Simulation summary

Crystal; Case; Method; Remark; Result
bare RuAl(110); S atom (bonded to H and C, and to 2 Ru of the surface) of intact adsorbed MeSH, coverage 1.00 per nm²; r2SCAN+rVV10; at best metastable, as a reacted form is lower; "d(S–H) 1.36 Å; d(S–C) 1.83 Å; r(S_ads–Ru_surf) 2.30 Å; vertical offset Δz from the highest non-H atom of the pre-adsorption surface 1.9 Å"
bare (111)-oriented copper surface; S atom (bonded to 2 H, and to Cu of the surface) of intact adsorbed H2S, θ = 1.14 nm⁻²; r2SCAN+rVV10; -; "d(S–H) 1.35 Å; r(S_ads–Cu_surf) 2.36 Å; vertical offset Δz from the highest non-H atom of the pre-adsorption surface 2.5 Å"
(-111)-oriented monoclinic ZrO2 after surface hydroxylation (4.5 × 10¹⁴ OH/cm² in bridging sites); "S atom (bonded to H and C, and to Zr of the surface; donating an H bond to O) of intact adsorbed EtSH, θ = 0.75 nm⁻²"; r2SCAN+rVV10; at best metastable, as a reacted form is lower; "d(S–H) 1.36 Å; d(S–C) 1.83 Å; r(S_ads–Zr_surf) 2.90 Å; H-to-acceptor separation in the H bond donated to oxygen 2.08 Å; vertical offset Δz from the highest non-H atom of the pre-adsorption surface 1.2 Å"